Compound & Space group & System & Method & Remark & Result \\
\hline
rutile SnO2 & - & Pd atom occupying a Sn lattice site, N↑ − N↓ equivalent to 0 μB at q = 0 and 1 μB at q = -1 & DD-r²SCAN & such values missed their lab check & energy released on relaxing charge state 0 from the equilibrium geometry of charge state -1 to its own 1.12 eV; HR factor, q = 0, starting at the q = -1 geometry 19; effective phonon energy ħΩ in charge state 0, along the 0/-1 configuration coordinate 55 meV; energy released on relaxing charge state -1 from the equilibrium geometry of charge state 0 to its own 1.15 eV; HR factor, q = -1, starting at the q = 0 geometry 21; effective phonon energy ħΩ in charge state -1, along the 0/-1 configuration coordinate 49 meV \\
alpha-quartz SiO2 & - & complex of a P atom occupying a Si lattice site and a P atom occupying a Si lattice site, N↑ − N↓ equivalent to 0 μB at q = +2 and 1 μB at q = +1 & HSE & one charge is never the lowest (negative U); the pair isn't bound at some charges; one vibration describes it poorly; from an extrapolated curve; such barriers missed their lab check, and real ones can be far lower & classical activation energy for electron capture at charge +2, from the CC diagram 0.02 eV; electron capture barrier from Marcus theory (initial charge state +2) 0.02 eV; Marcus hole-capture barrier, q = +1 0.09 eV \\
additional cobalt atom in the amorphous Nb2O5 matrix & - & q = +2, cell-to-cell mean & r²SCAN+rVV10 on r²SCAN geometries & not checked against measurements; a learned potential made the glass & migration barrier over 10 Å from the lowest-energy site 1.39 eV \\
YAl3N4 & #8 & Ag in an interstitial position, ordered phase of the alloy & r²SCAN & this charge state isn't settled & nearest-neighbour Ag–N distance, charge state +1 2.07 Å; nearest-neighbour Ag–Al distance, charge state -1 2.34 Å \\
SiH3CH3 on (110)-oriented tetragonal MoSi2 with a mixed Mo/Si terminating layer & - & - & optB88-vdW//rev-vdW-DF2 & the same calculation in rev-vdW-DF2 missed its lab check & energy of adsorption (negative = exothermic) -1.22 eV; formation energy taking CH4(g), SiH4(g) and H2(g) as reference states -0.98 eV \\
monoclinic ZrO2 & - & complex of a Ca atom occupying a Zr lattice site and a Cl atom occupying an O lattice site, charge 0, spin 1/2, on the O site with 3 Zr at a mean 2.09 Å, about C1 symmetry, nucleus: Zr with 7 O at 2.05 to 2.25 Å, 4.5 Å from the atom with the most spin & r²SCAN on HSE06 geometries & this charge is never the stable one; the isotropic part lacks core polarization; in a test radical the isotropic part was over 25% off the all-electron value & b(⁹¹Zr) (axial hf coupling, A∥ = a + 2b) -1.90 MHz \\
adsorbed CH3CH2CH2CH2 on the silicon-terminated (210) surface of HfSi (indexed with b < c < a) & - & - & optB88-vdW//rev-vdW-DF2 & the same calculation in rev-vdW-DF2 missed its lab check & ΔE_form (ref. CH4(g) and H2(g)) 2.13 eV \\
amorphous In-Ga-Zn-O (In:Ga:Zn = 2:3:1) & - & O atom (bonded to 3 In and 1 Zn; 2.93 Å from the defect) at an O vacancy (charge 0; the missing O was bonded to 1 In and 2 Ga; nearest metals In at 1.3 Å, Ga at 1.8 Å, Ga at 2.4 Å, In at 3.3 Å and Zn at 3.5 Å) & HSE06 on r²SCAN geometries & such values missed their lab check; a learned potential made the glass & C_Q (e²qQ/h) of ¹⁷O -3.07 MHz \\
gas-phase protolysis Ta((CH3)3CN)(N(CH3)2)3 + H2O2 → Ta((CH3)3CN)(N(CH3)2)2(OOH) + HN(CH3)2 & - & - & ωB97M-V//ωB97X-D3(BJ) & this method missed its lab check on activation energies; part of the path wasn't followed, so the barrier may be higher & enthalpy barrier at 298 K with respect to the free reactants on the singlet potential energy surface -38.2 kJ/mol \\
bilayer of α-In2Se3-type Al2Te3 (fourfold side down) in AbBcA CaAbC stacking & - & registry given bottom first, anions in caps & rev-vdW-DF2 & not checked against measurements; rough, as the gap is nearly or fully closed; sensitive to the choice of valence shells & total energy minus that of the AbBcA BcCaB stacking 9.18 meV per unit cell; vertical separation between the closest atomic planes of neighboring layers 3.467 Å \\
O2 on Ru(0001) precovered with C8H12 (1,5-cyclooctadiene) at 1.3 per nm² & - & 1.59 nm² cell, cod: 1,5-cyclooctadiene & rev-vdW-DF2 & an adsorbed state may be short-lived; it may split as it lands & nearest surface Ru distance from adsorbate O 1.97 Å; O–O bond length in the adsorbate 1.45 Å \\
gas-phase ligand exchange SiH2(CH3)(N(CH3)2) + SiH4 → SiH3N(CH3)2 + SiH3CH3 & - & - & PBE0-D3(BJ)//ωB97X-D3(BJ) & not checked against measurements & enthalpy barrier at 298 K with respect to the free reactants on the singlet potential energy surface 240.0 kJ/mol \\
bare tetragonal SrTiO3(001), TiO2-ended & - & ordered monolayer of the phosphonic acid C6H7O3P (R-PO(OH)2 → RPO3H* + H*, R = phenyl, H* on a surface anion), 2.2 molecules/nm², 2 per cell & r²SCAN+rVV10 on rev-vdW-DF2 geometries & not checked against measurements & average reaction energy per adsorbate (uncoated surface and gas as reference, negative = favourable) -3.65 eV \\
reaction Al(acac)I2* → Al(acac)I* + I* on Al/Cu-terminated η2-CuAl(001) (axes b < c < a) & - & acac: acetylacetonate & rev-vdW-DF2 & this method missed its lab check & forward barrier E_a,fwd, referenced to the adsorbed reactant 0.06 eV; E_TS − E(gas-phase reactant) -2.31 eV \\
vapor-phase addition of SiH4 to the molybdenum complex Mo((CH3)3CN)2(N(CH3)2)2 to form Mo((CH3)3CNH)((CH3)3CN)(N(CH3)2)2(SiH3) & - & - & PW6B95-D3(BJ)//ωB97X-D3(BJ) & not checked against measurements & 298 K reaction enthalpy 25.4 kJ/mol \\
parallel bilayer of CdI2-type ZnBr2 in AbC BcA stacking & - & registry given bottom first, anions in caps & optB86b-vdW & not checked against measurements & rigid-layer shear (C) mode frequency 13.1 cm⁻¹; wavenumber of the rigid-layer breathing mode 28.7 cm⁻¹ \\
reaction MoH2Cp2(g) + 2/3 H2(g) → Mo(s) + 10/3 CH3CCH(g) & - & - & ωB97M(2) with measured sublimation enthalpies & the same calculation in ωB97M-V missed its lab check & ΔH_298K for the reaction 3.93 eV \\
wurtzite-type AlN with beryllium substituted on 8.33% and tin on 8.33% of the cation sites & - & 0 GPa, one Al40Be4Sn4N48 quasirandom supercell, lowest of the unconstrained ferroelectric switching paths found, 48 formula units & r²SCAN+rVV10 & - & transition-state volume per cation 21.42 Å^3; c/a ratio at the transition state 1.619; computed band gap (at the transition state) 2.90 eV \\
wurtzite AlN & #186 & As atom occupying an Al lattice site, N↑ − N↓ equivalent to 0 μB at q = 0 and 1 μB at q = -1 & DD-r²SCAN + one-dimensional multiphonon theory with HSE06 coupling & one charge is never the lowest (negative U); the carrier changes its orbital on the way; from an extrapolated curve; depends on where the coupling is taken; such values missed their lab check badly, and real capture can be far faster & direct NMP electron capture cross section, 300 K, charge state 0 8.6e-15 cm² \\
P-for-Si substitution near the HfSiO4/Si(001) interface & - & 3.2 Å beneath the top (001) surface of Si in contact with HfSiO4, interface 1 & HISS & one site in one model; shallow levels aren't counted & thermodynamically stable charge state across the entire band gap of Si 1 e \\
bare a-InGaZnO4 & - & one impact of a neutral 25 eV Ar atom, incident along the surface normal, impact point 0.1 Å from the centre of the widest gap among the topmost atoms, path 1.13 Å from O at 1.8 Å below the top and 1.83 Å from Zn at 2.4 Å below the top, substrate at 0 K, depths relative to the highest host atom, positive downward & r²SCAN molecular dynamics & the total energy wasn't well conserved; one trajectory, not a mean; a learned potential made the glass & projectile KE after 393.3 fs 1.66 eV \\
F adatom on freestanding monolayer 2H-MoS2 under 2% biaxial tensile strain & - & - & rev-vdW-DF2 & such values missed their lab check & E(+/0) - E_VBM 0.41 eV; donor ionization energy (+/0) 0.90 eV; (+1/0) transition level referenced to vacuum -5.64 eV; acceptor ionization energy (0/−) 0.89 eV; E_CBM - E(0/−) 0.42 eV; (0/-1) transition level referenced to vacuum -5.17 eV \\
near-interfacial O_i defect in an a-ZrO2/a-Al2O3 stack & - & distance to interface 1 = 5.3 Å, in a-ZrO2, CN(Zr) = 3 at q = +2, CN(Zr) = 3 at q = -2 & HSE & one site in one model; its depth differs with its charge & spin-only total magnetic moment of the supercell, charge state -1 1 μ_B; length of the shortest bond formed by the O atom, with Zr, charge state -1 1.995 Å; IAO atomic charge of O for the defect in charge state -1 -0.70 e; highest Hirshfeld atomic spin density, on O, q = -1 0.71 μ_B \\
reaction CO* → C* + O* on Si-terminated ZrSi2(021) (axes c < a < b) & - & - & harmonic transition-state theory on optB88-vdW//rev-vdW-DF2 & the same calculation in rev-vdW-DF2 missed its lab check on barriers & base-10 logarithm of the forward reaction rate constant in s⁻¹ at 200 °C 3.1; base-10 logarithm of the forward reaction rate constant in s⁻¹ at 300 °C 4.6; base-10 logarithm of the forward reaction rate constant in s⁻¹ at 400 °C 5.7; log10 of the site-normalized backward rate constant in s⁻¹ at unit coverages, 300 °C -10.7; log₁₀ of the surface reaction probability per collision from the gas phase at 300 °C -1.7 \\
Mo3Al & Pm-3n & Ge migration by the vacancy mechanism, starting from Ge on Mo's site and a vacancy of Mo, whose lowest pair has Ge moved to Al's site & r²SCAN & - & Bader charge of Ge in the lowest-energy configuration -0.83 e; m_Ge, lowest-energy state 0 μ_B; defect relaxation volume in the ground state -4.0 Å^3; shortest Ge-Al distance in the lowest-energy state 2.70 Å; shortest Ge-Mo distance in the lowest-energy state 2.73 Å \\
tin-doped InSb (F-43m) with a dopant concentration of 9.0×10²⁰ atoms/cm³ (6.25% of the indium replaced) & - & neutral dopant repeated periodically, cell clamped at the dopant-free r2SCAN+rVV10 lattice, SO coupling ignored & TASK on r²SCAN geometries & not checked against measurements & impurity potential seen by electrons 0.72 eV from E_C at a crystal momentum transfer of 0.96 Å⁻¹ (rms matrix element × V_cell) 110 eV Å³ \\
La substituting for Zr in amorphous Zr41Si11N48 & - & averaged over sites & PBEsol on r²SCAN geometries & not checked against measurements; a learned potential made the glass; sites were chosen for an easy hop of the host's atom & jump barrier into an adjacent zirconium vacancy 1.34 eV \\
the reaction Ti(CH3CH(CH3)O)2* + H* → Ti(CH3CH(CH3)O)* + CH3CH(CH3)OH* on Si/Ti-terminated Ti5Si3(0001) & - & - & r²SCAN+rVV10//rev-vdW-DF2 & the same calculation in rev-vdW-DF2 missed its lab check; run without spin, with rev-vdW-DF2's change with spin added; the program warned about an electronic state & activation energy relative to the separately adsorbed reactants 3.37 eV \\
amorphous In-Ga-Zn-O (In:Ga:Zn = 1:1:4) & - & Zn atom (bonded to 4 O; 2.09 Å from the defect) at an O vacancy (charge +2; the missing O was bonded to 1 Ga and 2 Zn; nearest metals Zn at 2.1 Å, Zn at 2.3 Å, Ga at 2.9 Å, Zn at 3.1 Å and Zn at 3.2 Å) & HSE06 on r²SCAN geometries & such values missed their lab check; a learned potential made the glass & ⁶⁷Zn quadrupole coupling C_Q (eQV_zz/h) 29.4 MHz \\
Pd2Si & P-62m & Ir migration by the vacancy mechanism, on Pd's site, paired with a vacancy of Pd, rich limits set by the pure elements or spontaneous vacancies, ignoring other compounds & r²SCAN & this method missed its lab check; diffusion in real samples may be far faster & Q with thermal equilibrium vacancies (Pd-rich limit) 2.89 eV; Q with thermal equilibrium vacancies (Si-rich limit) 1.85 eV \\
NiAl & Pm-3m & randomly placed W atoms on Al sites, 6.1 per 100 lattice sites, or 12% of the Al sites, atoms at rest, averaged over directions & r²SCAN + Kubo-Greenwood on PBEsol geometries & - & ρ_res 83.6 μΩ-cm; ρ_res/c (c = defect concentration) 14 μΩ cm per % of sites \\
amorphous oxide of Ga and Zn in the atomic ratio 1:2 & - & O atom (bonded to 1 Ga and 3 Zn at 1.92 to 2.03 Å), non-defective cell, melt-quench realization 5 & HSE06 on r²SCAN geometries & such values missed their lab check; a learned potential made the glass & C_Q (e²qQ/h) of ¹⁷O 1.88 MHz \\